Calculated properties

quartz (SiO$_2$) [#154], Sn at the Si position adjacent to Al at the Si position, charge 0, spin 1/2, about C1 symmetry, nucleus: O with 1 Si at 1.59 Å and 1 Al at 1.69 Å, 2.67 Å from the atom with the most spin by r2SCAN on HSE06 geometries (remark: HSE06, which gave the structure, may spread the hole too far) => electric quadrupole interaction constant eQV_zz/h of O-17 -3.10 MHz, atomic spin population (Voronoi partitioning) 0.072 electrons
zinc-blende GaAs [F-43m], Mg on Ga's site next to S on As's site, in its lowest form at each charge by HSE06 => minimum principal component of the elastic dipole tensor for q = 0 (positive = expansive) 0.8 eV, intermediate eigenvalue of the elastic dipole tensor in charge state 0 (positive for lattice expansion) 1.1 eV, largest principal value of the elastic dipole tensor in charge state 0 (positive for lattice expansion) 1.1 eV
a single Mo adatom on W(110) with Ge in a quarter of its top layer by r2SCAN+rVV10 (remark: the adatom is metastable, as it's lower once it enters or rearranges the surface; the added element's arrangement is assumed) => adsorption height at the most stable site, measured from the clean surface's topmost atom 1.31 Å, atoms-in-molecules (AIM) charge at the lowest-energy site -0.06 e
SiC [#186], Cl_C at an a-type edge threading dislocation, polytype 4H, 1/3⟨11-20⟩(1-100) slip system, ξ = [0001], minimum-energy core among those found, linear defect density of 1 per 10.1 Å by HSE06 on r2SCAN geometries (remark: the same calculation in r2SCAN missed its lab check in Si; may not be converged with the cell's size; a better reconstructed core would probably bind less) => E$_b$ to the dislocation (E$_b$ > 0 attractive), E$_F$ − E$_{VBM}$ = 0.97 eV 4.76 eV, E$_b$ to the dislocation (E$_b$ > 0 attractive), E$_F$ − E$_{VBM}$ = 1.89 eV 6.53 eV